First-principles data

1. zinc-blende GaAs (space group F-43m, no. 216), vacancy–C complex (Vac_As–C_As), net spin moment: 0 μB for charge +2, 1 μB for charge +1: DD-r2SCAN (remark: one charge is never the lowest (negative U); such values missed their lab check) structural relaxation energy of the q = +2 state from the atomic positions of the q = +1 state 0.54 eV, HR factor, q = +2, starting at the q = +1 geometry 42, effective phonon energy at charge +2, +2/+1 configuration coordinate 13 meV, structural relaxation energy of the q = +1 state from the atomic positions of the q = +2 state 0.35 eV, HR factor, q = +1, starting at the q = +2 geometry 30, effective phonon energy at charge +1, +2/+1 configuration coordinate 12 meV
2. molybdenite (MoS2) (space group P63/mmc, no. 194), Re incorporated on the Mo sublattice, net spin moment: 0 μB for charge +1, 1 μB for charge 0: HISS (remark: such values missed their lab check) structural relaxation energy of the q = +1 state from the atomic positions of the q = 0 state 0.26 eV, HR factor, q = +1, starting at the q = 0 geometry 13, effective phonon energy at charge +1, +1/0 configuration coordinate 21 meV, structural relaxation energy of the q = 0 state from the atomic positions of the q = +1 state 0.20 eV, HR factor, q = 0, starting at the q = +1 geometry 10, effective phonon energy at charge 0, +1/0 configuration coordinate 19 meV
3. HfZrO4 (space group Pc), Fe on Hf's site, net spin 4 μB at charge +2 and 5 μB at charge +1, in a metastable form at charge +2: DD-r2SCAN (remark: the same atoms are lower as another defect; may be a broken-symmetry spin state; the spin is unsure; from an extrapolated curve; such values missed their lab check) structural relaxation energy of the q = +2 state from the atomic positions of the q = +1 state 1.12 eV, HR factor, q = +2, starting at the q = +1 geometry 35
4. BN (space group F-43m), interstitial B, net spin 0 μB at charge +1 and 1 μB at charge 0, in a metastable form at charge 0: HISS (remark: such values missed their lab check) structural relaxation energy of the q = +1 state from the atomic positions of the q = 0 state 0.90 eV, HR factor, q = +1, starting at the q = 0 geometry 9.0, effective phonon energy at charge +1, +1/0 configuration coordinate 93 meV, structural relaxation energy of the q = 0 state from the atomic positions of the q = +1 state 0.59 eV, HR factor, q = 0, starting at the q = +1 geometry 6.2, effective phonon energy at charge 0, +1/0 configuration coordinate 83 meV